Calculated properties

Fe3GaSi2 in P6/mmm, Co substituting for Fe, 5.56% Co; PBEsol+DMFT; largest lasting moment of a d shell in the paramagnet: 1.015 μB; largest instantaneous moment of a d shell: 1.892 μB
orthorhombic MgNi2As in Cmcm, (010) slab, 9.6-Å-thick slab; PBEsol+DMFT; largest lasting moment of a d shell in the paramagnet: 0.051 μB; largest instantaneous moment of a d shell: 0.944 μB; mass enhancement of the quasiparticles: 1.235
ilmenite-type MgSiO3, cobalt on the magnesium site (Co_Mg), 1/8 substitution; PBEsol+DMFT; largest lasting moment of a d shell in the paramagnet: 2.871 μB; largest instantaneous moment of a d shell: 2.893 μB
tetragonal Fe5Co in P4/mmm, copper on the cobalt site (Cu_Co), 1/4 substitution; PBEsol+DMFT; largest lasting moment of a d shell in the paramagnet: 1.977 μB; largest instantaneous moment of a d shell: 2.437 μB
tetragonal Fe8Co in I4/mmm, (110) slab, 11.9-Å-thick slab; PBEsol+DMFT; largest lasting moment of a d shell in the paramagnet: 2.450 μB; largest instantaneous moment of a d shell: 2.708 μB
tetragonal ZrNi8 in I4/mmm; PBEsol+DMFT; largest lasting moment of a d shell in the paramagnet: 0.206 μB; largest instantaneous moment of a d shell: 1.028 μB; mass enhancement of the quasiparticles: 1.876
orthorhombic Zr3FeN in Cmcm; PBEsol+DMFT; largest lasting moment of a d shell in the paramagnet: 0.360 μB; largest instantaneous moment of a d shell: 1.821 μB
monoclinic NbCo2Te3 in P21/m, neutral tellurium monovacancy (V_Te) (next to 3 Co and 2 Nb), 24-atom simulation cell; PBEsol+DMFT; largest lasting moment of a d shell in the paramagnet: 1.027 μB; largest instantaneous moment of a d shell: 1.754 μB
Pt2Sn2MoWS12 in C2; PBEsol+DMFT; largest lasting moment of a d shell in the paramagnet: 0.342 μB; largest instantaneous moment of a d shell: 1.905 μB
L21 MnCo2Al, silicon on the aluminum site (Si_Al), 1/8 substitution; PBEsol+DMFT; largest lasting moment of a d shell in the paramagnet: 3.316 μB; largest instantaneous moment of a d shell: 3.521 μB
TiRhAs in P-62m, (10-10) surface, 5.6 Å film; PBEsol+DMFT; largest lasting moment of a d shell in the paramagnet: 0.369 μB; largest instantaneous moment of a d shell: 1.623 μB; mass enhancement of the quasiparticles: 1.280
orthorhombic ZrTi2Ir in Ama2; PBEsol+DMFT; largest lasting moment of a d shell in the paramagnet: 0.246 μB; largest instantaneous moment of a d shell: 1.629 μB; mass enhancement of the quasiparticles: 1.164
Ti5VN3 in Cmmm; PBEsol+DMFT; largest lasting moment of a d shell in the paramagnet: 0.361 μB; largest instantaneous moment of a d shell: 1.923 μB
Ta3NiS6 in P6322, Mn substituting for Ni, 1 in 4; PBEsol+DMFT (remark: doubtful: the result may owe much to the strain of another method's geometry); largest lasting moment of a d shell in the paramagnet: 1.623 μB; largest instantaneous moment of a d shell: 2.294 μB
cubic Fe5Al8 in I-43m, bismuth on the iron site (Bi_Fe) (13-fold site), 1/10 substitution; PBEsol+DMFT; largest lasting moment of a d shell in the paramagnet: 1.318 μB; largest instantaneous moment of a d shell: 2.077 μB
tetragonal MnFe2Al in I4/mmm; PBEsol+DMFT; largest lasting moment of a d shell in the paramagnet: 2.319 μB; largest instantaneous moment of a d shell: 2.782 μB